Within r2SCAN on HSE06 geometries, substitutional Fe on the B site in BN (F-43m) (charge -1, spin 2, about D2d symmetry, nucleus: N with 4 B at 1.56 to 1.59 Å, 3.0 Å from the atom with the most spin, mean of 8 alike) (remark: in a test radical the isotropic part was over 25% off the all-electron value) is found to have an isotropic ¹⁴N hyperfine coupling a of 0.48 MHz and an axial ¹⁴N hyperfine coupling b (A∥ = a + 2b) of 0.21 MHz.

Within DFT-HSE06, substitutional W on the Al site in wurtzite AlN (charge +2, spin 1/2, about Cs symmetry, nucleus: N with 1 W at 1.94 Å and 3 Al at 1.94 to 1.95 Å, 1.94 Å from the atom with the most spin) is found to have an isotropic ¹⁴N hyperfine coupling a of -1.49 MHz, an axial ¹⁴N hyperfine coupling b (A∥ = a + 2b) of 3.56 MHz, a quadrupole coupling eQVzz/h of ¹⁴N of -0.84 MHz, a field-gradient asymmetry η of 0.14, a net spin on the atom (in its Voronoi cell) of 0.066 electrons and a net p spin on the atom (in its PAW sphere) of 0.024 electrons.

Within r2SCAN on HSE06 geometries, substitutional S on the N site adjacent to substitutional Cd on the Ga site in wurtzite GaN (charge +1, spin 1/2, about C1 symmetry, nucleus: N with 3 Ga at 1.90 to 1.92 Å and 1 Cd at 2.10 Å, 3.63 Å from the atom with the most spin) (remark: in a test radical the isotropic part was over 25% off the all-electron value) is found to have an isotropic ¹⁴N hyperfine coupling a of 4.53 MHz and an axial ¹⁴N hyperfine coupling b (A∥ = a + 2b) of 4.09 MHz.

Substitutional Sc on the Si site in beta-Si3N4 (charge 0, spin 1/2, about Cs symmetry, nucleus: N with 3 Si at 1.71 to 1.74 Å, 2.74 Å from the atom with the most spin, mean of 2 alike) was studied in r2SCAN on HSE06 geometries (remark: in a test radical the isotropic part was over 25% off the all-electron value), where its isotropic ¹⁴N hyperfine coupling a equals 0.70 MHz and its axial ¹⁴N hyperfine coupling b (A∥ = a + 2b) equals 1.56 MHz.